First-principles data

When a nearest-neighbor B_C–Cᵢ pair in 4H-SiC (#186) (4H polytype, charge -1, on the C site with 4 Si at 1.89 Å, atom: B with 1 C at 1.45 Å and 2 Si at 1.88 to 1.89 Å, part of the defect) is calculated with r²SCAN, the Bader charge of B (ground state) is -0.53 e.

We ran r2SCAN ΔSCF on Zn_Sn in cassiterite (SnO₂) (charge -2, atom: Sn with 6 O at 2.01 to 2.10 Å, 3.1 Å from the defect) (remark: such values missed their lab check, which had only other elements) and found that its core-level Sn 3d binding-energy shift (relative to the perfect crystal) is -0.98 eV, its initial-state part of the Sn 3d shift (relative to the perfect crystal) is -0.98 eV and its final-state (screening) part of the Sn 3d shift (relative to the perfect crystal) is 0.00 eV.

We ran GGA-PBEsol on antipolar orthorhombic (Pbca) ZrO2 with Sr on 3.12% of the cation sites and compensating vacancies on 1.56% of the O sites (clamped to the polar phase's (111) plane at +1% biaxial strain, in its own lowest orientation, one quasi-random Zr31SrO63 cell) (remark: not checked against measurements) and found that its energy relative to the polar Pca21 film is -5.2 meV per formula unit.

When an unsupported 6-cation-layer (001) slab cleaved from ferroelectric o-ZrO₂ (Pca21) (polar axis [001], substitutions of 2 F for one O, 2 per side per 27 Å², surfaces named by the polarization before relaxation) is calculated with r2SCAN+rVV10 (remark: not checked against measurements; the film left that phase as it relaxed, and what it became depends on the search), the mean bond length of F bound to 2 cations (at the polarization's positive face) is 2.12 Å, the mean Bader charge of F bound to 2 cations (at the polarization's positive face) is -0.75 e, the mean bond length of O bound to 3 cations (at the polarization's positive face) is 2.08 Å and the mean Bader charge of O bound to 3 cations (at the polarization's positive face) is -1.29 e.

We ran r2SCAN+rVV10//rev-vdW-DF2 on the reaction Rh(EtCp)* + O* → Rh(cyclo[C(CHCH3)CHCHCHCH])* + OH* on Rh(211) (remark: this method puts whole depositions too far uphill; the slab's lower magnetic state isn't used) and found that its reaction energy (each species adsorbed separately) is -0.58 eV.

When the reaction HfBr* + F* + HBr(g) → HfBr2* + HF(g) at a top Hf atom (originally bonded to 6 F) on amorphous HfF4 (1.39 nm² cell) is calculated with RPBE//r2SCAN+rVV10 (remark: not checked against measurements; one site of one small amorphous model), the reaction energy of the ligand's uptake is 0.50 eV.

We ran r²SCAN on migration of the W_Mo–V_Mo pair in Mo (#229) (path: the lowest for long-range travel) (remark: a rival form or path lies close; the same calculation in PBEsol missed its lab check) and found that its migration volume (positive if pressure raises the barrier) is 0.1 Å³, its slope of the migration barrier with tensile biaxial strain in the (110) plane (minimum over orientations) is -44 meV/%, its slope of the migration barrier with tensile biaxial strain in the (110) plane (maximum over orientations) is 40 meV/% and its slope of the migration barrier with tensile strain under uniaxial stress along [100] is -1 meV/%.

We ran r2SCAN+rVV10 on the reaction Ge-O + H2 → Ge-H + H-O of one molecule with one Ge-O bond in GeO₂ (amorphous) (one bond chosen as representative, 1.76 Å long, coordination 4 O at the attacked Ge and 2 Ge at the leaving O, angle at that O 126°) (remark: this method missed its lab check on reaction energies; a learned potential made the glass; reducing the cations instead may be far more favourable) and found that its free energy of reaction (each gas at 1 bar, 25 °C) is 1.02 eV, its free energy of reaction (each gas at 1 bar, 400 °C) is 1.47 eV and its free energy of reaction (each gas at 1 bar, 900 °C) is 2.08 eV.

When Si on Ga's site next to a vacancy of O in InGaZnO4 (P2/m) (with its cations ordered, on the O site with 1 Ga + 3 In neighbours at a mean 2.15 Å, net spin 1 μB at charge +2 and 0 μB at charge +1, in a metastable form at charge +1) is calculated with r²SCAN (remark: one charge is never the lowest (negative U); the pair isn't bound at some charges; from an extrapolated curve; such barriers missed their lab check, and real ones can be far lower), the Marcus capture barrier (electron capture at charge +2) is 0.11 eV and the Marcus capture barrier (hole capture at charge +1) is 0.44 eV.

We ran PBE0-D3(BJ) on r2SCAN+rVV10 geometries on the reaction Al-O + H2O → Al-OH + H-O of one molecule with one Al-O bond in amorphous Al2O3 (at one 1.72 Å bond picked for a low transition state, with the attacked Al bonded to 4 O, and the leaving O to 3 Al at angles of 127° and 148° to the bond) (remark: barely checked against measurements; a learned potential made the glass; other bonds change too; probably about 0.2 eV too low, to judge by coupled cluster on molecules; the search is unsure in glasses with a metal; includes the molecule's move from another atom, where it may react more easily; the attacked bond doesn't fully break; a higher saddle may lie on the way) and found that its activation barrier (from the molecule's lowest state beside the bond) is 0.47 eV.

When an isolated pair of neutral Be and Te atoms (lowest electronic state found, relative to the separate atoms) is calculated with scalar-relativistic Hartree-Fock (remark: not checked against measurements), the interaction energy (0.4 Å apart) is 855.4 eV, the interaction energy (0.45 Å apart) is 638.5 eV, the interaction energy (0.5 Å apart) is 485.9 eV, the interaction energy (0.6 Å apart) is 286.7 eV, the interaction energy (0.7 Å apart) is 172.6 eV and the interaction energy (0.8 Å apart) is 107.7 eV.

We ran LAK on r2SCAN geometries on an O atom (bonded to 3 Ga; 2.85 Å from the defect) at an O vacancy (charge 0; the missing O was bonded to 1 In and 2 Ga; nearest metals Ga at 2.0 Å, In at 2.0 Å, Ga at 2.7 Å, Ga at 3.2 Å and In at 3.5 Å) in a-In-Ga-O (cation ratio In:Ga = 3:1) (remark: such values missed their lab check; a learned potential made the glass) and found that its quadrupole coupling C_Q of ¹⁷O is 4.40 MHz.

When CH₃CH(CH₃)OH(a) → CH₃CH(CH₂)OH(a) + H(a) on the Co(0001) facet is calculated with rev-vdW-DF2 (remark: not checked against measurements), the reaction energy (each species adsorbed separately) is 0.11 eV.

We ran PBE0-D3(BJ)//ωB97X-D3(BJ) on the gas-phase ion-pair formation e⁻ + VO(OH)3 → V(OH)3⁺ + O⁻ + e⁻ (remark: not checked against measurements) and found that its thermochemical threshold energy at 0 K is 12.05 eV.

We ran detailed balance with unit sticking on rev-vdW-DF2 on AlCl3 adsorbed on Ru(0001) (remark: this method missed its lab check on binding energies; some starts fell apart, so it may be short-lived) and found that its log10 of the desorption rate constant in s⁻¹ (200 °C) is -7.7, its log10 of the desorption rate constant in s⁻¹ (300 °C) is -3.6 and its log10 of the desorption rate constant in s⁻¹ (400 °C) is -0.7.

When the MoI₂(a) + H(a) → MoI(a) + HI(a) step on a β-Mo₂N(001) slab with both Mo and N in the terminating layer is calculated with harmonic transition-state theory on r2SCAN+rVV10//rev-vdW-DF2 (remark: the same calculation in rev-vdW-DF2 missed its lab check on barriers; the program warned about an electronic state; probably too high; only an estimate, as no saddle converged), the log10 of the forward rate constant in s⁻¹ (200 °C, per site at unit coverages) is -12.6, the log10 of the forward rate constant in s⁻¹ (300 °C, per site at unit coverages) is -7.9 and the log10 of the forward rate constant in s⁻¹ (400 °C, per site at unit coverages) is -4.6.

When gaseous BrCN (name: cyanogen bromide) is calculated with binary-encounter-Bethe (BEB) theory on Hartree-Fock orbitals with an ωB97M-V threshold (remark: not checked against measurements), the peak total electron-impact ionization cross section is 6.45 Å² and the electron energy at the peak of the ionization cross section is 76 eV.

We ran CCSD(T)//ωB97X-D3(BJ) on gaseous InHF2 (name: difluorohydridoindium) (remark: not checked against measurements) and found that its vertical ionization energy is 12.90 eV, its adiabatic ionization energy (the cation is rearranged) is 8.92 eV, its vertical electron affinity is 0.23 eV, its adiabatic electron affinity is 1.50 eV and its anion vertical detachment energy is 2.54 eV.

When monoclinic ZrO₂ (P21/c) alloyed with Al and Nb at 12.5% and 12.5% of the metal sites, respectively (fully relaxed, single Zr₂₄Al₄Nb₄O₆₄ SQS) is calculated with DFT-LDA (remark: not checked against measurements), the mean optical permittivity is 5.35.

We ran HSE06-D3(BJ)//r2SCAN+rVV10 on the reaction SiH2Cl2(g) → SiHCl2* + H* (dissociative adsorption) at the two atoms of one dimer (bare Si and bare Si) on chlorine-passivated (2×1) reconstruction of the silicon (001) surface, outside the reaction site (2.36 nm² surface cell) (remark: r2SCAN+rVV10 missed its lab check on barriers) and found that its activation barrier (from the adsorbed state) is 0.38 eV, its transition-state energy (relative to the separated reactants) is -0.44 eV, its reverse barrier is 2.01 eV and its overall barrier (largest rise from any state to a later one) is 0.38 eV.

When AlCl₂F* → AlCl₂* + F* on Al/Rh-terminated RhAl(110) is calculated with r2SCAN+rVV10//rev-vdW-DF2 (remark: the same calculation in rev-vdW-DF2 missed its lab check), the activation barrier from the adsorbed reactant is 0.88 eV and the energy of the transition state relative to the gas-phase reactant is -1.42 eV.

When P on Si's site next to interstitial H in Si2N2O (Cmc21) (charge -1, spin 1/2, about C1 symmetry, nucleus: N with 2 Si at 1.64 to 1.65 Å, 2.76 Å from the atom with the most spin) is calculated with PBEsol on HSE06 geometries (remark: this charge is never the stable one), the isotropic ¹⁴N hyperfine coupling a is 16.9 MHz, the axial ¹⁴N hyperfine coupling b (A∥ = a + 2b) is 3.10 MHz, the quadrupole coupling eQVzz/h of ¹⁴N is 0.97 MHz and the net spin on the atom (in its Voronoi cell) is 0.071 electrons.

When an isolated neutral O–Tc atom pair (lowest state found, E(AB) − E(A) − E(B)) is calculated with scalar-relativistic LDA (remark: not checked against measurements), the interaction energy (1 Å apart) is 29.55 eV, the interaction energy (1.1 Å apart) is 13.04 eV, the interaction energy (1.2 Å apart) is 3.330 eV, the interaction energy (1.3 Å apart) is -2.274 eV, the interaction energy (1.4 Å apart) is -5.271 eV and the interaction energy (1.5 Å apart) is -6.598 eV.

When interstitial O at the coincidence interface of Si-terminated CoSi2(111) with two sheets of graphene (one solute per 1.10 nm² of interface, 3:7 surface-cell match, rotation angle 10.9°, graphene under 0.1% and 0.1% in-plane strain) is calculated with r2SCAN+rVV10 (remark: not checked against measurements; an idealized interface, with no sites tried inside the graphene), the segregation energy from an interstitial site in bulk CoSi2 (negative if bound) (most stable site) is -1.47 eV.